First-principles data

Crystal	Space group	Case	Functional	Remark	Result
cubic CaInIrTi	F-43m	-	N12	-	atomic volume 18 A^3/atom
CaPtAl3	I4mm	-	PBEsol	-	c33 139.1 GPa; c44 37.75 GPa; direction-averaged Drude plasma frequency 5.752 eV; in-plane Drude plasma frequency 5.763 eV; c-axis Drude plasma frequency 5.730 eV; directionally averaged resistivity–mean free path product 11.74 10⁻¹⁶ Ω m²
cubic AgAuSn	F-43m	-	PBEsol	-	Debye temperature ΘD from the average sound velocity 96.63 K
trigonal CNSiW	P3m1	-	PBEsol	doubtful	ρab (phonon-limited, 300 K) 65.63 μΩ·cm; phonon-limited resistivity along the c axis at 300 K 172.1 μΩ·cm; EPC constant λ 1.294; electron mean free path (EMFP) at 300 K 1.463 nm
monoclinic Ba2O6PbSn	C2/m	+2% strain along the [100] axis, no transverse cell relaxation	PBEsol+D3(BJ)	-	strain energy 4.011 meV per atom; σ_uniaxial (tensile > 0) 4.150 GPa
tetragonal LaVO4	I41/amd	-	PBEsol	-	ΔEf -3.1 eV/atom
cubic Ca2MnO6Zr	Fm-3m	-	r²SCAN	not the ground state; without LO-TO splitting	highest optical phonon frequency at Γ 887 1/cm
La3Zn2Al	P4/mmm	-	r²SCAN	-	unit-cell parameter a 3.730 Å; unit-cell edge length c 11.59 Å; D_calc 5.919 g/cm3; mean NN distance 3.258 Å
trigonal AsGa5InP5	P3m1	-	PBEsol	-	atomic volume 21 A^3/atom
orthorhombic Si3Y2	Fdd2	-	vdW-DF-cx	doubtful: it includes the strain energy of another functional's geometry	ΔEf -0.7 eV/atom
NaInGeF6	P312	-	PET-MAD-S 1.6 (machine-learned potential)	-	atomic volume 17 A^3/atom
rhombohedral AlAs2B	R3m	-	r²SCAN	-	calculated electronic band gap 0.8 eV
Mg6In2N	Fm-3m	-	r2SCAN+SOC	-	ΔEf -0.3 eV/atom
monoclinic HgLi2Se3SiTe	Cm	-	WC	doubtful: it includes the strain energy of another functional's geometry	ΔEf -0.6 eV/atom
trigonal AlAsSeSi	P3m1	-	PBEsol+D3(BJ)	-	atomic volume 22 A^3/atom
orthorhombic Cd2OTe	Pnma	-	PBEsol	-	bulk modulus K 58 GPa